Simulation summary

crystal; symmetry; case; functional; remark; result
LaGaTiO5(100) slab; C2/c; outermost layer O, subsurface O and LaGaTiO, from the bulk band edges; HSE; -; electron affinity χ 2.72 eV
ordered CoGa0.25Al0.75(001) slab; Pmmm; outermost layer CoGa, subsurface CoAl; r²SCAN; -; electron work function 4.95 eV
FeSi-type PtAl(110) slab; -; outermost layer Pt, subsurface PtAl; r²SCAN; -; out-of-plane displacement of outer platinum atoms (positive away from the slab centre) -0.24 Å
alpha-dibismuth trimolybdenum dodecaoxide; -; interstitial O (O_i); r²SCAN with HSE06 band edges; further charges may be stable; "zero-phonon transition energy for electron capture by the q = -1 defect 1.93 eV; reorganization energy for electron capture by the q = -1 defect 1.38 eV; mean phonon energy of the q → q − 1 electron-capture transition with q = -1 39 meV; Huang–Rhys factor (lower bound) for electron capture in the -1 charge state 35.1; classical barrier for nonradiative electron capture in the -1 charge state 0.05 eV"
SrxCa1−xWO4 (x = 0.9); I41/a; randomly mixed alloy; HSE; -; conduction band edge near k = (0.36, 0.54, 0) relative to the VBM 6.28 eV
TbRuB2(100) slab; Pnma; outermost layer Tb, subsurface 2 B; r²SCAN; -; specific surface energy 2.34 J/m²
L21 Zr2TiAl(111) slab; -; outermost layer half a plane of Ti, subsurface Zr; r²SCAN; -; specific surface energy 1.94 J/m²
Cr5Ge3(110) slab; I4/mcm; outermost layer half a plane of Ge, subsurface Cr2Ge; r²SCAN; -; "mean E_surf 1.12 J/m²; mean tensile surface stress averaged over in-plane directions 2.5 N/m"
SrMgAu(101) slab; Pnma; outermost layer SrAu, subsurface Sr; r²SCAN; -; mean tensile surface stress (τ_11 + τ_22)/2 0.8 N/m
ordered Ga0.5Al0.5Sb; I-42d; Al vacancy (V_Al); r²SCAN+rVV10 with HSE06 band edges; further charges may be stable; "number of unpaired electrons (q = +1) 0.00; number of unpaired electrons (q = -1) 0.00; number of unpaired electrons (q = -2) 1; number of unpaired electrons (q = -3) 0.00"
L12 HoAl3(110) slab; -; outermost layer half a plane of Al, subsurface HoAl; r²SCAN; -; specific surface energy 1.49 J/m²
Pb0.114Ge0.886Te; Fm-3m; random alloy; r²SCAN+rVV10; The cell didn't keep the structure that is given, since the atoms of one kind of site moved 0.17 Å together, so its values are those of a distorted form; E_form -0.08 eV atom⁻¹
BaCu2P4; Fddd; neutral Cu vacancy (V_Cu), copper chemical potential at its upper limit; r²SCAN; -; formation energy 0.68 eV
Fe7Al; I4/mmm; dilute solid solution of manganese; r²SCAN; "it replaces Fe; with a chemical potential of 0.0 eV for the replaced atom"; enthalpy of dissolution of the solute from its elemental form 0.27 eV
Bi2Fe2Al2O9; Pbam; randomly mixed alloy; HSE; -; calculated band gap E_g 3.76 eV
Ca9CdO10; C2/m; La-for-Ca substitution (La_Ca), 4h site at (0, 0.3, 0.5); DD-RSH-CAM; further charges may be stable; "E(+1/-1) - E_VBM 5.79 eV; E_CBM - E(+1/-1) 0.71 eV"